First-principles data

GGA-PBE run on Hf4CN (space group P-421m), 2 + 2 superlattice finished: density = 12.85 g/cm³, mean distance to the nearest neighbour = 2.249 Å, lattice constant a = 5.379 Å, lattice constant c = 6.609 Å, mean distance from N to its 6 nearest neighbours = 2.251 Å, mean distance from C to its 6 nearest neighbours = 2.272 Å
PET-OMat-S (machine-learned potential) run on AgCuPdSn (space group Pm) finished: formation energy = -0.16 eV per atom
GGA-PBEsol run on ferroelectric LiTaO₃ finished: lattice constant a = 5.128 Å, lattice constant c = 13.74 Å, density = 7.512 g/cm³, mean distance to the nearest neighbour = 1.935 Å, mean distance from Ta to its 6 nearest neighbours = 1.984 Å; vs experimental value: a = 5.153, c = 13.755 Å (rhombohedral), density = 7.46 g/cm³ (trigonal (3m), single crystal)
GGA-PBEsol run on PdPtGeSi (space group Pm), (1,1) superlattice finished: formation energy = -0.61 eV per atom
GGA-PBE run on MnFeCo (space group I4mm) (remark: doubtful: it includes the strain energy of another functional's geometry) finished: formation energy = 0.06 eV per atom
GGA-PBE run on NbW₂CrAs₂ (space group P4mm) finished: density = 11.49 g/cm³, mean distance to the nearest neighbour = 2.614 Å, lattice constant a = 3.253 Å, lattice constant c = 9.045 Å, mean distance from As to its 14 nearest neighbours = 2.981 Å
PET-OMat-S (machine-learned potential) run on wurtzite MgSe (space group P63mc) finished: volume = 27.0 Å³ per atom
r²SCAN run on Pd2SiGe (space group Pmc21), 1 + 1 superlattice finished: density = 8.411 g/cm³, mean distance to the nearest neighbour = 2.463 Å, lattice constant a = 3.497 Å, lattice constant b = 6.214 Å, lattice constant c = 5.697 Å, mean distance from Ge to its 8 nearest neighbours = 2.632 Å